When ZrNb4Mn5 in P4/mmm is calculated with r2SCAN, the density of states N(E) averaged over approximately EF ± 0.2 eV is 0.383 states/eV per atom.
When CaYAuGe in F-43m is calculated with LDA, the density of states N(E) averaged over approximately EF ± 0.2 eV is 0.340 states/eV per atom and the mean magnitude of the group velocity on the Fermi surface is 4.484 10⁵ m/s.
We ran HSE06 on the (101) facet of Co3Pt2Al in P4/mmm (10.4 Å film) (remark: doubtful: it includes the strain energy of another functional's geometry) and found that its surface energy per unit area is 1.28 J/m^2.
We ran GAM on W_{Mo} in MoPd6Zn in P4/mmm (1 in 4) and found that its density of states N(E) averaged over approximately EF ± 0.4 eV is 0.673 states/eV per atom.
We ran AM05 on the (11-20) facet of Mg2Pd3Sn in P-3m1 (11.3 Å film) (remark: doubtful: it includes the strain energy of another functional's geometry) and found that its surface energy per unit area is 1.20 J/m^2.
When K_{i}[0] in KNa2SbCl6 in R3 (30-atom cell) is calculated with PBEsol, the calculated largest gap near EF is 2.517 eV and the calculated ε(lowest unoccupied) − ε(highest occupied) is 0.687 eV.
When Sn_{Ge} in orthorhombic ZnGeN2 (1 in 8) is calculated with r2SCAN, the lattice parameter a is 5.498 Å, the b-axis length is 6.461 Å, the unit-cell parameter c is 5.225 Å, the average distance from the dopant site to its 4 nearest neighbors is 2.036 Å and the relative change in volume per atom is 2.244 %.
We ran HSE06 on a (10-10) film of Ca2Cu3 (about 11 Å thick, with Eu for the outermost Ca) and found that its calculated Eg is 0.00 eV.
We ran HSE06 on the (010) facet of BiTaO4 in Cm (5.9 Å film) and found that its conduction band minimum below the vacuum level is 2.03 eV.
We ran r2SCAN on Ge_{In} (next to 1 As and 3 P) in In2Ga4PAs5 in P3m1 (1 in 8) (remark: doubtful) and found that its substitution energy E_sub is 1.35 eV.
We ran HSE06 on the (100) facet of Pd8Au2Te in C2/m (6.9 Å film) (remark: doubtful: it includes the strain energy of another functional's geometry) and found that its surface energy per unit area is 1.39 J/m^2.
We ran HSE06 on the (110) facet of Ta3VW4 in P4/mmm (6.7 Å film) (remark: doubtful: it includes the strain energy of another functional's geometry) and found that its surface energy per unit area is 3.27 J/m^2.
We ran HISS on the (101) facet of RhSn2 in I4/mcm (4.2 Å film) (remark: doubtful: it includes the strain energy of another functional's geometry) and found that its surface energy per unit area is 0.95 J/m^2.
We ran HSE06 on the (100) facet of Rb2CuAuCl2Br4 in I4/mmm (14.8 Å film) and found that its calculated Eg is 1.16 eV.
We ran r2SCAN on Ga_{Zn} in MgZn2CrN4 in Pmn21 (1 in 8) and found that its cell spin magnetic moment is 1 μB and its maximum spin magnetic moment on a single atom is 0.660 μB.
We ran HISS on a (110)-oriented film of Ir2ZnAl (about 13 Å thick, with Cu for the outermost Ir) (remark: doubtful) and found that its density of states N(E) averaged over approximately EF ± 0.2 eV is 0.265 states/eV per atom.